DFT results

calcium- and zirconium-codoped wurtzite Al0.75Sc0.25N, with 8.33% and 8.33% of cation sites occupied, respectively (stress-free, one quasi-random Al28Sc12Zr4Ca4N48 cell, single domain) was studied in DFT (PBEsol) (remark: the same calculation in r2SCAN+rVV10 missed its lab check), where its piezoelectric constant d33 equals 40.7 pm/V, its piezoelectric constant d31 equals -14.8 pm/V, its piezoelectric constant d15 equals -3.1 pm/V and its piezoelectric constant d33,f of a clamped film (along c) equals 17.52 pm/V.
Within DFT (LDA), ZrO2:In (Pca2₁, 12.5% cation-site substitution, 3.12% of O sites vacant for charge balance) (stress-free, one quasi-random Zr28In4O62 cell, single domain, axis 1 the long one and 3 along the polarization as counted from fluorite) (remark: not checked against measurements) is found to have a piezoelectric constant d33 of -2.8 pm/V, a piezoelectric constant d31 of -0.3 pm/V, a piezoelectric constant d32 of -2.7 pm/V, a piezoelectric constant d15 of -0.5 pm/V, a piezoelectric constant d24 of 10.1 pm/V and a piezoelectric constant d33,f of a clamped film (along c) of -3.94 pm/V.
Hf0.25Zr0.75O2:Sc (Pca2₁, 6.25% cation-site substitution, 1.56% of O sites vacant for charge balance) (stress-free, one quasi-random Zr23Hf7Sc2O63 cell, single domain, axis 1 the long one and 3 along the polarization as counted from fluorite) was studied in hybrid DFT (HSE06) (remark: not checked against measurements), where its piezoelectric constant d33 equals -1.3 pm/V, its piezoelectric constant d31 equals -3.6 pm/V, its piezoelectric constant d32 equals -2.2 pm/V, its piezoelectric constant d15 equals -3.5 pm/V, its piezoelectric constant d24 equals 7.0 pm/V and its piezoelectric constant d33,f of a clamped film (along c) equals -2.93 pm/V.
Within r2SCAN+rVV10, polar Pca2₁ ZrO2 with cation-site fractions of 3.12% Al and 3.12% Ta (stress-free, one quasi-random Zr30AlTaO64 cell, single domain, axis 1 the long one and 3 along the polarization as counted from fluorite) (remark: not checked against measurements) is found to have a piezoelectric constant d33 of -2.6 pm/V, a piezoelectric constant d31 of -4.1 pm/V, a piezoelectric constant d32 of -3.1 pm/V, a piezoelectric constant d15 of -3.9 pm/V, a piezoelectric constant d24 of 9.5 pm/V and a piezoelectric constant d33,f of a clamped film (along c) of -4.72 pm/V.
lithium- and phosphorus-codoped wurtzite AlN, with 4.17% and 4.17% of cation sites occupied, respectively (stress-free, one quasi-random Al44Li2P2N48 cell, single domain) was studied in DFT (r2SCAN) (remark: the same calculation in r2SCAN+rVV10 missed its lab check), where its piezoelectric constant d33 equals 5.2 pm/V, its piezoelectric constant d31 equals -2.1 pm/V, its piezoelectric constant d15 equals -2.4 pm/V and its piezoelectric constant d33,f of a clamped film (along c) equals 4.04 pm/V.
Within hybrid DFT (HSE06), beryllium- and titanium-codoped wurtzite AlN, with 12.5% and 12.5% of cation sites occupied, respectively (stress-free, one quasi-random Al36Be6Ti6N48 cell, single domain) (remark: the same calculation in r2SCAN+rVV10 missed its lab check) is found to have a piezoelectric constant d33 of 11.0 pm/V, a piezoelectric constant d31 of -3.7 pm/V, a piezoelectric constant d15 of -1.5 pm/V and a piezoelectric constant d33,f of a clamped film (along c) of 7.68 pm/V.
Within DFT (r2SCAN), polar Pca2₁ Hf0.5Zr0.5O2 with cation-site fractions of 3.12% Lu and 3.12% Ta (stress-free, one quasi-random Hf15Zr15LuTaO64 cell, single domain, axis 1 the long one and 3 along the polarization as counted from fluorite) (remark: not checked against measurements) is found to have a piezoelectric constant d33 of -1.7 pm/V, a piezoelectric constant d31 of -4.2 pm/V, a piezoelectric constant d32 of -2.1 pm/V, a piezoelectric constant d15 of -3.7 pm/V, a piezoelectric constant d24 of 7.5 pm/V and a piezoelectric constant d33,f of a clamped film (along c) of -3.56 pm/V.
Within DFT (r2SCAN), polar orthorhombic (Pca21) Hf0.5Zr0.5O2 with S on 6.25% of the anion sites (stress-free, one quasi-random Hf16Zr16O60S4 cell, single domain, axis 1 the long one and 3 along the polarization as counted from fluorite) (remark: not checked against measurements) is found to have a piezoelectric constant d33 of -3.3 pm/V, a piezoelectric constant d31 of -1.7 pm/V, a piezoelectric constant d32 of -2.6 pm/V, a piezoelectric constant d15 of -1.5 pm/V, a piezoelectric constant d24 of 13.7 pm/V and a piezoelectric constant d33,f of a clamped film (along c) of -4.89 pm/V.
Within DFT (LDA), wurtzite Al0.75Sc0.25N co-doped with Zn on 4.17% of cation sites and O on 4.17% of anion sites (stress-free, one quasi-random Al34Sc12Zn2N46O2 cell, single domain) (remark: the same calculation in r2SCAN+rVV10 missed its lab check) is found to have a piezoelectric constant d33 of 19.2 pm/V, a piezoelectric constant d31 of -7.1 pm/V, a piezoelectric constant d15 of -3.2 pm/V and a piezoelectric constant d33,f of a clamped film (along c) of 10.82 pm/V.
Within hybrid DFT (HSE06), polar Pca2₁ ZrO2 with cation-site fractions of 6.25% Lu and 6.25% Ta (stress-free, one quasi-random Zr28Lu2Ta2O64 cell, single domain, axis 1 the long one and 3 along the polarization as counted from fluorite) (remark: not checked against measurements) is found to have a piezoelectric constant d33 of -1.6 pm/V, a piezoelectric constant d31 of -4.9 pm/V, a piezoelectric constant d32 of -2.3 pm/V, a piezoelectric constant d15 of -4.1 pm/V, a piezoelectric constant d24 of 7.5 pm/V and a piezoelectric constant d33,f of a clamped film (along c) of -3.59 pm/V.
Within r2SCAN+rVV10, ZrO2:Ga (Pca2₁, 6.25% cation-site substitution, 1.56% of O sites vacant for charge balance) (stress-free, one quasi-random Zr30Ga2O63 cell, single domain, axis 1 the long one and 3 along the polarization as counted from fluorite) (remark: not checked against measurements) is found to have a piezoelectric constant d33 of -1.6 pm/V, a piezoelectric constant d31 of -2.1 pm/V, a piezoelectric constant d32 of -4.3 pm/V, a piezoelectric constant d15 of -3.2 pm/V, a piezoelectric constant d24 of 14.4 pm/V and a piezoelectric constant d33,f of a clamped film (along c) of -3.62 pm/V.
wurtzite Al0.67Sc0.33N in which Zn replaces 18.8% of the cations and 6.25% of the N sites are left vacant for charge compensation (stress-free, one quasi-random Al23Sc16Zn9N45 cell, single domain) was studied in r2SCAN+rVV10 (remark: this method missed its lab check), where its piezoelectric constant d33 equals 29.2 pm/V, its piezoelectric constant d31 equals -10.0 pm/V, its piezoelectric constant d15 equals -2.0 pm/V and its piezoelectric constant d33,f of a clamped film (along c) equals 14.98 pm/V.
calcium- and vanadium-codoped wurtzite AlN, with 33.3% and 16.7% of cation sites occupied, respectively (stress-free, one quasi-random Al24Ca16V8N48 cell, single domain) was studied in DFT (LDA) (remark: the same calculation in r2SCAN+rVV10 missed its lab check), where its piezoelectric constant d33 equals 13.2 pm/V, its piezoelectric constant d31 equals -8.1 pm/V, its piezoelectric constant d15 equals -12.9 pm/V and its piezoelectric constant d33,f of a clamped film (along c) equals 5.02 pm/V.
wurtzite Al0.67Sc0.33N co-doped with Be on 2.08% of cation sites and O on 2.08% of anion sites (stress-free, one quasi-random Al31Sc16BeN47O cell, single domain) was studied in DFT (PBEsol) (remark: the same calculation in r2SCAN+rVV10 missed its lab check), where its piezoelectric constant d33 equals 30.3 pm/V, its piezoelectric constant d31 equals -10.6 pm/V, its piezoelectric constant d15 equals -2.4 pm/V and its piezoelectric constant d33,f of a clamped film (along c) equals 15.33 pm/V.
Within hybrid DFT (HSE06), HfO2:Sb (Pca2₁, 18.8% cation-site substitution, 4.69% of O sites vacant for charge balance) (stress-free, one quasi-random Hf26Sb6O61 cell, single domain, axis 1 the long one and 3 along the polarization as counted from fluorite) (remark: not checked against measurements) is found to have a piezoelectric constant d33 of -1.1 pm/V, a piezoelectric constant d31 of -7.6 pm/V, a piezoelectric constant d32 of -1.5 pm/V, a piezoelectric constant d15 of -11.2 pm/V, a piezoelectric constant d24 of 3.1 pm/V and a piezoelectric constant d33,f of a clamped film (along c) of -3.10 pm/V.
wurtzite AlN with Sc on 41.7% of the cation sites, with the dopants confined to every second basal plane (stress-free, Al28Sc20N48 cell, single domain) was studied in hybrid DFT (HSE06), where its piezoelectric constant d33 equals 17.6 pm/V, its piezoelectric constant d31 equals -6.8 pm/V, its piezoelectric constant d15 equals -3.4 pm/V and its piezoelectric constant d33,f of a clamped film (along c) equals 9.22 pm/V.
Within DFT (r2SCAN), Sc-substituted wurtzite AlN (27.1% cation-site substitution) (stress-free, one quasi-random Al35Sc13N48 cell, single domain) is found to have a piezoelectric constant d33 of 14.6 pm/V, a piezoelectric constant d31 of -5.4 pm/V, a piezoelectric constant d15 of -2.4 pm/V and a piezoelectric constant d33,f of a clamped film (along c) of 8.85 pm/V.
Within hybrid DFT (HSE06), zinc- and hafnium-codoped wurtzite Al0.75Sc0.25N, with 2.08% and 2.08% of cation sites occupied, respectively (stress-free, one quasi-random Al34Sc12HfZnN48 cell, single domain) (remark: the same calculation in r2SCAN+rVV10 missed its lab check) is found to have a piezoelectric constant d33 of 15.3 pm/V, a piezoelectric constant d31 of -5.7 pm/V, a piezoelectric constant d15 of -2.6 pm/V and a piezoelectric constant d33,f of a clamped film (along c) of 9.23 pm/V.
polar orthorhombic (Pca21) ZrO2 with Se on 1.56% of the anion sites (stress-free, Zr32O63Se cell, single domain, axis 1 the long one and 3 along the polarization as counted from fluorite) was studied in hybrid DFT (HSE06) (remark: not checked against measurements), where its piezoelectric constant d33 equals -2.0 pm/V, its piezoelectric constant d31 equals -4.6 pm/V, its piezoelectric constant d32 equals -2.8 pm/V, its piezoelectric constant d15 equals -4.5 pm/V, its piezoelectric constant d24 equals 8.0 pm/V and its piezoelectric constant d33,f of a clamped film (along c) equals -4.03 pm/V.
Within DFT (PBEsol), polar orthorhombic Hf0.5Zr0.5O2 (space group Pca2_1) with 12.5% of the cations replaced by V and 6.25% of the anions replaced by N (stress-free, one quasi-random Hf14Zr14V4O60N4 cell, single domain, axis 1 the long one and 3 along the polarization as counted from fluorite) (remark: not checked against measurements; uncertain, as one strain is very soft) is found to have a piezoelectric constant d33 of -2.6 pm/V, a piezoelectric constant d31 of -11.7 pm/V, a piezoelectric constant d32 of -2.3 pm/V, a piezoelectric constant d15 of -14.4 pm/V and a piezoelectric constant d24 of 7.8 pm/V.
polar o-phase Hf0.5Zr0.5O2 (Pca2_1) doped with Sc on 6.25% of cation sites, with 1.56% of the O sites vacant for charge compensation and a further 3.12% vacant uncompensated (stress-free, one quasi-random Hf15Zr15Sc2O61 cell, single domain, axis 1 the long one and 3 along the polarization as counted from fluorite) was studied in DFT (LDA) (remark: not checked against measurements), where its piezoelectric constant d33 equals -4.2 pm/V, its piezoelectric constant d31 equals -0.1 pm/V, its piezoelectric constant d32 equals -2.2 pm/V, its piezoelectric constant d15 equals -1.4 pm/V, its piezoelectric constant d24 equals 8.5 pm/V and its piezoelectric constant d33,f of a clamped film (along c) equals -5.05 pm/V.
wurtzite-type Al0.83Sc0.17N containing O at 6.25% of anion sites and charge-balancing cation vacancies at 2.08% of cation sites (stress-free, one quasi-random Al39Sc8N45O3 cell, single domain) was studied in r2SCAN+rVV10 (remark: this method missed its lab check), where its piezoelectric constant d33 equals 12.4 pm/V, its piezoelectric constant d31 equals -4.5 pm/V, its piezoelectric constant d15 equals -2.6 pm/V and its piezoelectric constant d33,f of a clamped film (along c) equals 8.26 pm/V.
Within DFT (PBEsol), polar Pca2₁ ZrO2 with cation-site fractions of 6.25% Gd and 6.25% Ta (stress-free, one quasi-random Zr28Gd2Ta2O64 cell, single domain, axis 1 the long one and 3 along the polarization as counted from fluorite) (remark: not checked against measurements) is found to have a piezoelectric constant d33 of -2.8 pm/V, a piezoelectric constant d31 of -2.7 pm/V, a piezoelectric constant d32 of -2.8 pm/V, a piezoelectric constant d15 of -3.1 pm/V, a piezoelectric constant d24 of 10.3 pm/V and a piezoelectric constant d33,f of a clamped film (along c) of -4.64 pm/V.
wurtzite Al0.67Sc0.33N co-doped with Hf on 2.08% of cation sites and C on 2.08% of anion sites (stress-free, one quasi-random Al31Sc16HfCN47 cell, single domain) was studied in DFT (LDA) (remark: the same calculation in r2SCAN+rVV10 missed its lab check), where its piezoelectric constant d33 equals 40.4 pm/V, its piezoelectric constant d31 equals -13.9 pm/V, its piezoelectric constant d15 equals -2.1 pm/V and its piezoelectric constant d33,f of a clamped film (along c) equals 17.99 pm/V.